{"formula": "gaseous GaF2Br", "case": "name: bromodifluorogallium", "xc": "G0W0@ωB97X-D3(BJ)//ωB97X-D3(BJ)", "IE of occupied level 1, numbered from the top with degenerate levels merged [eV]": 12.0}
{"formula": "hydroxylated monoclinic ZrO2(-111), with 4.5 bridging OH per nm²", "case": "O atom (in CH3O3S; bonded to S, and to Zr of the surface; one of 3 alike) of the adsorbed product of the step OH* + MeSO3H → O3SMe* + H2O, coverage 0.75 per nm²", "xc": "r2SCAN ΔSCF on r2SCAN+rVV10 geometries", "remark": "not checked against measurements; the product may have lower forms", "initial-state part of the O 1s shift (relative to O bonded to S in gaseous MeSO3H) [eV]": 0.36}
{"formula": "boron nitride", "sg": "F-43m", "case": "knocked-on nitrogen atom, 56.3 eV PKA bonded to 4 B, 184-atom supercell, 0 K, recoil along [0.32 -0.48 1], 26° from the direction to a bonded neighbor, impact parameter 0.6 Å relative to the N atom 4.4 Å ahead, single trajectory", "xc": "r2SCAN molecular dynamics", "potential energy relative to the perfect crystal at 25.66 fs [eV]": 44.05, "potential energy relative to the perfect crystal at 39.68 fs [eV]": 40.33, "potential energy relative to the perfect crystal at 58.62 fs [eV]": 33.25, "potential energy relative to the perfect crystal at 87.2 fs [eV]": 32.68, "potential energy relative to the perfect crystal at 130.89 fs [eV]": 32.55}
{"formula": "surface reaction AlCl3* → AlCl2* + Cl* over Al3Sc(111) (Al/Sc termination) at an acac coverage of 2.5 per nm²", "case": "2.03 nm² cell, acac: acetylacetonate", "xc": "optB88-vdW//rev-vdW-DF2", "remark": "the same calculation in rev-vdW-DF2 missed its lab check on clean surfaces' barriers; the layer rearranges into a higher form than its reference, and a lower one may exist; the barrier may be too high, as the path starts above the reactants' lowest state", "ETS − EIS, with the adsorbed reactant as initial state [eV]": 0.63}
{"formula": "amorphous In-Ga-O with In:Ga = 1:1", "case": "O atom (bonded to 1 In and 2 Ga; 3.80 Å from the defect) at an O vacancy holding one H (charge +1; as H on metal; the missing O was bonded to 1 In and 2 Ga; nearest metals Ga at 1.6 Å, In at 2.1 Å, Ga at 2.1 Å, In at 3.5 Å and Ga at 3.7 Å)", "xc": "LAK on r2SCAN geometries", "remark": "such values missed their lab check; a learned potential made the glass", "¹⁷O C_Q [MHz]": 4.09}
{"formula": "α-Al2O3", "sg": "R-3c", "case": "interstitial Ag, charge +2, spin 1/2, about Ci symmetry", "xc": "DD-PBE0 on HSE06 geometries", "total spin population on the Ag atoms [electrons]": 0.48, "total spin population on the Al atoms [electrons]": -0.02, "total spin population on the O atoms [electrons]": 0.53}
{"formula": "low-density non-crystalline InGaZnO4 (mass density 5.53 g/cm³)", "case": "O atom (bonded to 2 In and 1 Zn; 3.62 Å from the defect) at interstitial H (charge +1; as a hydroxyl; nearest metals Ga at 2.3 Å, Zn at 2.3 Å, Zn at 2.7 Å, Ga at 2.8 Å and In at 3.0 Å)", "xc": "HSE06 on r2SCAN geometries", "remark": "such values missed their lab check; a learned potential made the glass", "¹⁷O C_Q [MHz]": 6.10}
{"formula": "cobalt monoaluminide", "sg": "Pm-3m", "case": "pulled along [111] under a steady isostatic pressure of 8 GPa, otherwise free to deform, stress and strain zeroed after pressurization", "xc": "RPBE", "true stress at 1% elongation [GPa]": 3.53, "true stress at 2.5% elongation [GPa]": 8.26, "true stress at 5% elongation [GPa]": 14.7, "true stress at 7.5% elongation [GPa]": 19.8, "true stress at 10% elongation [GPa]": 23.6, "true stress at 12.5% elongation [GPa]": 26.5}
{"formula": "hexagonal lanthanum sesquioxide", "sg": "P-3m1", "case": "silicon–vacancy defect pair (Si_La–V_O), charge +3, at a 4-fold site of O, 6-fold site of O and a 4-fold site of O, C1 symmetry, local vibrational mode: the highest of 4", "xc": "HSE06 at r2SCAN's lattice", "remark": "its lab check passed, but had no case like this", "harm. freq. [cm-1]": 853}
{"formula": "La,W-codoped polar orthorhombic ZrO2 (Pca2₁) with 12.5% La and 6.25% W on the cation sites", "case": "σ = 0, Zr26La4W2O64 SQS (one configuration), homogeneous P reversal through P4_2/nmc", "xc": "DFT (LDA)", "remark": "the same calculation in r2SCAN+rVV10 missed its lab check; probably an upper bound; the tetragonal structure is distorted; real films switch at far lower fields", "intrinsic switching field from the maximum slope of the energy path, forward [MV/cm]": 10.3, "ideal coercive field from the steepest point of the switching energy profile, backward [MV/cm]": 11.8}
{"formula": "pristine Ge(100) in the p(2×2) buckled-dimer reconstruction after an uptake of 6.3 Cl atoms nm⁻²", "case": "recoil ejection of Cl from the surface, PKA: outermost Cl with 1 Cl–Ge bond to the surface, E_PKA = 4.026 eV, direction: outward normal, cell: 1.28 nm², temperature: 0 K, one trajectory", "xc": "r2SCAN molecular dynamics", "atomic-sphere magnetic moment of the Cl at t = 13.21 fs [μ_B]": 0.00, "atomic-sphere magnetic moment of the Cl at t = 25.29 fs [μ_B]": 0.00, "atomic-sphere magnetic moment of the Cl at t = 43.78 fs [μ_B]": 0.00, "atomic-sphere magnetic moment of the Cl at t = 68.38 fs [μ_B]": 0.46, "atomic-sphere magnetic moment of the Cl at t = 99.64 fs [μ_B]": 0.51}
{"formula": "ferroelectric orthorhombic hafnium(IV) oxide", "case": "tungsten-for-hafnium substitution (W_Hf), charge -1, spin 3/2, about C1 symmetry, nucleus: O with 3 Hf at 2.10 to 2.23 Å and 1 W at 2.23 Å, 2.23 Å from the atom with the most spin", "xc": "DFT-HSE06", "remark": "the electron may be partly the host's own", "oxygen-17 hyperfine interaction tensor eigenvalue closest to zero [MHz]": -1.70, "oxygen-17 hyperfine interaction tensor eigenvalue with the middle absolute value [MHz]": -4.85, "largest-magnitude principal value of the ¹⁷O hyperfine tensor [MHz]": -6.81, "core spin-polarisation contribution to A_iso(¹⁷O) [MHz]": 1.03}
{"formula": "Sb cluster with 3 atoms on θ-TaN(0001), the next N sites being fully occupied by NH", "case": "lowest-lying isomer found, unreacted with the support", "xc": "r2SCAN+rVV10", "remark": "this method missed its lab check; the program warned about an electronic state; the slab's magnetism may be an artefact; an idealized termination", "energy released per atom when isolated adatoms aggregate into the cluster (positive if exothermic) [eV]": 1.12, "single-atom removal energy, referenced to an isolated adatom on the surface [eV]": 1.79, "per-atom atomization energy of the supported cluster, to free atoms and the bare surface [eV]": 2.02}
{"formula": "gaseous SiF3(iPr-amd)", "case": "name: (N,N'-diisopropylacetamidinato)trifluorosilane", "xc": "binary-encounter-Bethe (BEB) theory on G0W0 levels//ωB97X-D3(BJ)", "remark": "not checked against measurements", "70 eV total electron ionisation (EI) cross-section [Å²]": 30.8, "100 eV total electron ionisation (EI) cross-section [Å²]": 30.8, "200 eV total electron ionisation (EI) cross-section [Å²]": 25.5, "500 eV total electron ionisation (EI) cross-section [Å²]": 15.4, "1000 eV total electron ionisation (EI) cross-section [Å²]": 9.46}
{"formula": "amorphous Ga-Zn oxide (Ga:Zn = 5:1)", "case": "O atom (bonded to 3 Ga; 2.39 Å from the defect) at an O vacancy holding two H (charge 0; as two H on metals; the missing O was bonded to 3 Ga; nearest metals Ga at 1.7 Å, Ga at 1.9 Å, Ga at 2.1 Å, Zn at 2.9 Å and Ga at 3.0 Å)", "xc": "DFT-r2SCAN", "remark": "such values missed their lab check; a learned potential made the glass", "¹⁷O C_Q [MHz]": 4.57, "quadrupole asymmetry parameter η": 0.43}
{"formula": "pristine Cu(111)", "case": "C atom (in C5H5Co; bonded to H, 2 C and Co; one of 5 alike) of the adsorbed product of the step Co(C5H5)(CO)* → Co(C5H5)* + CO* (earlier: CoCp(CO)2 dissociates at its bond to CO), θ = 1.14 nm⁻²", "xc": "RPBE ΔSCF on r2SCAN+rVV10 geometries", "remark": "its lab check passed, but had no case like this; may be in another magnetic state; the product may have lower forms", "C 1s binding energy (referenced to the Fermi level, calibrated to one measured line) [eV]": 283.96}
{"formula": "amorphous In2O3", "case": "O atom (bonded to 4 In at 2.10 to 2.30 Å) (the higher in coupling of 2 such), defect-free, quenched sample 5", "xc": "r2SCAN with semicore states", "remark": "such values missed their lab check; a learned potential made the glass", "¹⁷O C_Q [MHz]": -1.66}
{"formula": "Mg-doped 4H-SiC (P6₃mc, 3.0×10²¹ cm⁻³, 6.25% of Si sites substituted)", "case": "periodic supercell, dopant charge state q = 0, k site next to 4 C, undoped r2SCAN cell parameters, site point group 3m, SOC not included", "xc": "DFT-r2SCAN", "remark": "not checked against measurements; another form is close in energy, and other methods may prefer it; the valence band edge is ill-defined", "majority-spin VB edge shift (doped − undoped), lowest split level [eV]": -0.293, "spectral weight w of the lowest-lying sublevel of the majority-spin valence-band edge [%]": 27, "shift due to doping of the second-lowest majority-spin level arising from the splitting of the valence band maximum (VBM) [eV]": 0.074, "spectral weight of the second-lowest-energy component of the split valence band maximum in the majority-spin channel [%]": 68}
{"formula": "MgZnO2 (Pmc21) with Sn on 6.25% of the Mg sites (1.3×10²¹ cm⁻³)", "case": "ordered alloy, periodic array of neutral dopants, at the undoped r2SCAN lattice, no spin-orbit coupling", "xc": "DFT-r2SCAN", "remark": "not checked against measurements", "change in VBM energy due to doping, with the host atom cores as reference [eV]": -0.014, "unfolded weight at the valence band edge Ev [%]": 90, "Sn character at the top of the valence band [%]": 0.1}
{"formula": "gaseous SiMeF2", "case": "name: difluoro(methyl)silicon", "xc": "binary-encounter-Bethe (BEB) theory on G0W0 levels//ωB97X-D3(BJ)", "remark": "this method missed its lab check", "maximum total EI cross section [Å²]": 7.89}
{"formula": "reaction Si2Cl6* → 2 SiCl3* on Ni-terminated δ-Ni2Si(100) (axes b < a < c) precovered with 22.9 Ni per nm²", "case": "supercell area of 1.05 nm²", "xc": "harmonic transition-state theory on RPBE//rev-vdW-DF2", "remark": "the path may rise further; only an estimate, as no saddle converged; may be too fast, as any rise to the separated fragments isn't counted; further bonds break past the saddle; the reactant is unbound in this method, so this means little", "log10(kf/s⁻¹) at 200 °C": 10.7, "log10(kf/s⁻¹) at 300 °C": 10.9, "log10(kf/s⁻¹) at 400 °C": 11.1}
{"formula": "reactant complex of the gas-phase protolysis WH2Cp2 + HBr → WHCp2Br + H2", "case": "spin multiplicity 1", "xc": "ωB97X-D3(BJ)", "entropy difference ΔS vs. free reactants (298 K, 1 bar) [J/(mol K)]": -131.1, "Hirshfeld charge of the first reactant fragment [e]": 0.11}
{"formula": "clean InAs(110)", "case": "reaction PH3(g) → PH2* + H* (dissociative adsorption; PH2 goes to the In atom and H to the As atom) at two bonded surface atoms (bare In and bare As), 1.57 nm² cell", "xc": "transition-state theory on ωB97M-V//r2SCAN+rVV10", "remark": "r2SCAN+rVV10 missed its lab check on barriers", "base-10 logarithm of the per-site rate (s⁻¹, per free site) of barrier crossing from the gas at 1 Torr and 400 °C": -4.7, "base-10 logarithm of the per-site rate (s⁻¹, per free site) of barrier crossing from the gas at 1 Torr and 550 °C": -3.3, "base-10 logarithm of the per-site rate (s⁻¹, per free site) of barrier crossing from the gas at 1 Torr and 700 °C": -2.3, "base-10 logarithm of the rate constant (s⁻¹) at 400 °C, with the adsorbed state as the initial state": 0.3, "base-10 logarithm of the rate constant (s⁻¹) at 550 °C, with the adsorbed state as the initial state": 2.5, "base-10 logarithm of the rate constant (s⁻¹) at 700 °C, with the adsorbed state as the initial state": 4.0}
{"formula": "amorphous In-Ga-Zn-O (In:Ga:Zn = 1:1:2)", "case": "H atom (of a hydroxyl; nearest O at 0.988 and 2.45 Å; its O has Zn at 1.98 Å (which has 4 O), In at 2.27 Å (5 O), In at 2.31 Å (5 O); H at 1.59 Å) at two interstitial H from a split H2 (charge 0; as one H on metal and a hydroxyl; the metals nearest to either H are Zn at 1.6 Å, Zn at 2.5 Å, In at 2.6 Å, In at 2.6 Å and In at 2.8 Å)", "xc": "LAK on r2SCAN geometries", "remark": "such values missed their lab check, which had only other elements; a learned potential made the glass", "C_Q(²H) [MHz]": 0.223, "quadrupole asymmetry parameter η": 0.02}